YRu2P2 (space group I4/mmm), on the lattice of ScRu2P2 by LDA -> density of states within about 0.2 eV of the Fermi level 0.362 states/eV per atom
Pd$_2$PtAl$_3$ (space group P4/mmm) by HSE12s -> density of states within about 0.2 eV of the Fermi level 0.254 states/eV per atom
TaTiMo$_2$P$_4$ (space group Amm2) by r2SCAN+SOC -> density of states within about 0.2 eV of the Fermi level 0.345 states/eV per atom
In$_3$Se$_2$S$_2$ (space group C2/m), biaxial ε$_∥$ = -1.5%, (001) plane by SG4 -> density of states within about 0.2 eV of the Fermi level 0.193 states/eV per atom
Ti2InN (space group R-3m), on the lattice of Hf2InN by rev-vdW-DF2 -> density of states within about 0.2 eV of the Fermi level 0.651 states/eV per atom, mean Fermi velocity 2.714 10⁵ m/s
In$_5$N$_3$Sb$_2$ (space group R-3m) by LDA -> density of states within about 0.2 eV of the Fermi level 0.312 states/eV per atom
Sr$_2$CuO$_3$ (space group Immm), biaxial ε$_∥$ = -2%, (010) plane by PBEsol -> density of states within about 0.2 eV of the Fermi level 0.110 states/eV per atom, energy relative to the unstrained cell 7.876 meV/atom, mean in-plane stress, positive in tension -4.626 GPa
Ta3Mo2 (space group R-3m) by vdW-DF3-opt2 -> density of states within about 0.2 eV of the Fermi level 0.718 states/eV per atom
CaNiGeSi$_2$ (space group I4mm) by PBEsol -> density of states within about 0.2 eV of the Fermi level 0.282 states/eV per atom, shear modulus (Hill average) 50.23 GPa, Young's modulus (Hill average) 129.0 GPa, elastic constant C11 149.5 GPa, elastic constant C12 67.81 GPa, elastic constant C13 72.40 GPa
TiTe$_2$ (space group P6$_3$/mmc) by vdW-DF2 -> density of states within about 0.2 eV of the Fermi level 0.952 states/eV per atom
Ti$_2$Al$_3$ (space group Fdd2) by HSE06 -> density of states within about 0.2 eV of the Fermi level 0.381 states/eV per atom
Co2AgAl3 (space group P4/mmm) by r2SCAN -> density of states within about 0.2 eV of the Fermi level 0.472 states/eV per atom, Drude plasma energy (mean over directions) 4.250 eV, Drude plasma energy (in the basal plane) 3.832 eV, Drude plasma energy (along c) 4.982 eV, resistivity times mean free path, ρλ (mean over directions) 13.76 10⁻¹⁶ Ω m², resistivity times mean free path, ρλ (in the basal plane) 15.48 10⁻¹⁶ Ω m²
HfNbAg (space group P4/nmm) by r2SCAN -> density of states within about 0.2 eV of the Fermi level 0.795 states/eV per atom, Drude plasma energy (mean over directions) 4.910 eV, Drude plasma energy (in the basal plane) 5.409 eV, Drude plasma energy (along c) 3.716 eV, resistivity times mean free path, ρλ (mean over directions) 9.998 10⁻¹⁶ Ω m², resistivity times mean free path, ρλ (in the basal plane) 8.104 10⁻¹⁶ Ω m²
HfAlC2 (space group P4/mmm), +2.4% uniaxial strain along [001] by HISS -> density of states within about 0.2 eV of the Fermi level 0.497 states/eV per atom, mean Fermi velocity 4.887 10⁵ m/s, energy relative to the unstrained cell 6.597 meV/atom, uniaxial stress, positive in tension 7.052 GPa
ordered W$_{0.5}$Mo$_{0.5}$Pt (space group Pmmm) by LAK -> density of states within about 0.2 eV of the Fermi level 0.769 states/eV per atom, mean Fermi velocity 3.743 10⁵ m/s
SnZr$_3$ (space group I4/mmm) by r2SCAN -> density of states within about 0.2 eV of the Fermi level 0.887 states/eV per atom, mean Fermi velocity 3.519 10⁵ m/s, Drude plasma energy (mean over directions) 3.849 eV, Drude plasma energy (in the basal plane) 4.136 eV, Drude plasma energy (along c) 3.197 eV, resistivity times mean free path, ρλ (mean over directions) 14.19 10⁻¹⁶ Ω m²
WC-type MoN (space group P-6m2), +1.2% shear strain between [11-20] and [0001] by r2SCAN -> density of states within about 0.2 eV of the Fermi level 0.535 states/eV per atom, mean Fermi velocity 6.400 10⁵ m/s, energy relative to the unstrained cell 0.508 meV/atom, shear stress 1.396 GPa
W2IrNi (space group Pmm2), -3% uniaxial strain along [100] by HSE12s -> density of states within about 0.2 eV of the Fermi level 0.482 states/eV per atom, mean Fermi velocity 5.465 10⁵ m/s, energy relative to the unstrained cell 22.42 meV/atom, uniaxial stress, positive in tension -18.57 GPa
YNi2GeP (space group I4mm), on the lattice of YRu2GeP by AM05 -> density of states within about 0.2 eV of the Fermi level 0.461 states/eV per atom
BaCaCd2Ag2 (space group P-3m1) by HSE06 -> density of states within about 0.2 eV of the Fermi level 0.526 states/eV per atom, shear modulus (Hill average) 13.26 GPa, Young's modulus (Hill average) 34.98 GPa, elastic constant C11 61.56 GPa, elastic constant C12 31.64 GPa, elastic constant C13 21.15 GPa
TaFePtPd (space group I-4m2) by MS1 -> density of states within about 0.2 eV of the Fermi level 0.460 states/eV per atom, mean Fermi velocity 4.082 10⁵ m/s, spin polarisation near the Fermi level -32.01 %, largest spin moment on one atom 2.222 μB
Lu$_4$Ir$_2$AgAuC$_2$ (space group I4/mmm), +2.25% [100]/[001] shear strain by r2SCAN+SOC -> density of states within about 0.2 eV of the Fermi level 0.247 states/eV per atom
W3Ti (space group Ama2), on the lattice of W3Mo by PBEsol (remark: doubtful) -> density of states within about 0.2 eV of the Fermi level 0.901 states/eV per atom
SrPtF (space group R-3m), lattice fixed to that of BaPtF by r2SCAN -> density of states within about 0.2 eV of the Fermi level 0.379 states/eV per atom
ScPdGa (space group Cmcm) by HSE06 -> density of states within about 0.2 eV of the Fermi level 0.271 states/eV per atom
Mg$_2$Sc$_3$Ag (space group P4/mmm) by PBEsol -> density of states within about 0.2 eV of the Fermi level 1.060 states/eV per atom, Drude plasma energy (mean over directions) 3.594 eV, Drude plasma energy (in the basal plane) 3.651 eV, Drude plasma energy (along c) 3.479 eV, resistivity times mean free path, ρλ (mean over directions) 12.92 10⁻¹⁶ Ω m², resistivity times mean free path, ρλ (in the basal plane) 12.62 10⁻¹⁶ Ω m²
Y2NiSi (space group Amm2) by r2SCAN -> density of states within about 0.2 eV of the Fermi level 0.778 states/eV per atom, mean Fermi velocity 2.357 10⁵ m/s
YZr$_2$Au (space group P4mm) by PBEsol -> density of states within about 0.2 eV of the Fermi level 1.052 states/eV per atom, mean Fermi velocity 2.459 10⁵ m/s, shear modulus (Hill average) 37.40 GPa, Young's modulus (Hill average) 98.07 GPa, elastic constant C11 139.2 GPa, elastic constant C12 49.93 GPa
Hf$_2$Zr$_2$CN$_3$ (space group P4/mmm), lattice fixed to that of Hf$_2$Nb$_2$CN$_3$ by r2SCAN-L -> density of states within about 0.2 eV of the Fermi level 0.263 states/eV per atom
ZrPd$_3$Au$_2$ (space group Cmmm), (001) in-plane biaxial strain of +2%, no out-of-plane cell relaxation by HSE06 -> density of states within about 0.2 eV of the Fermi level 0.280 states/eV per atom, energy relative to the unstrained cell 13.65 meV/atom, mean in-plane stress, positive in tension 6.200 GPa
Ta3Ru (space group P4/mmm) by OFR2 -> density of states within about 0.2 eV of the Fermi level 0.420 states/eV per atom, mean Fermi velocity 5.682 10⁵ m/s
Ta2SiC (space group R-3m), on the lattice of Ta2GaC by vdW-DF -> density of states within about 0.2 eV of the Fermi level 0.666 states/eV per atom, mean Fermi velocity 5.013 10⁵ m/s